First-principles data

Within MEAM (force field), monoclinic MnFe2Ni8 in No. 12 (remark: without LO-TO splitting) is found to have a highest optical phonon frequency at Γ of 300 cm-1.